Simulation summary

1. reaction HI* + O* → OH* + I* on Si-terminated Mo3Si(110): r²SCAN+rVV10//rev-vdW-DF2 (remark: not checked against measurements) reaction energy (each species adsorbed separately) -1.13 eV
2. the reaction AlH3Cl* + WCl4* → WHCl4* + AlH2Cl* on W(110): optB88-vdW//rev-vdW-DF2 (remark: this method puts whole depositions too far uphill) reaction energy (each species adsorbed separately) 0.09 eV
3. the reaction CCHCHCHCCH2CH2CHO* + O* → CCHCHCHCCH2CH2CO* + OH* on Rh(111): optB88-vdW//rev-vdW-DF2 (remark: not checked against measurements) reaction energy (each species adsorbed separately) -0.37 eV
4. splitting of Al(CH3)Cl* into AlCl* and CH3* on the Al3Ti(110) surface with aluminum as the outermost layer: optB88-vdW//rev-vdW-DF2 (remark: this method puts whole depositions too far uphill) reaction energy (each species adsorbed separately) 0.49 eV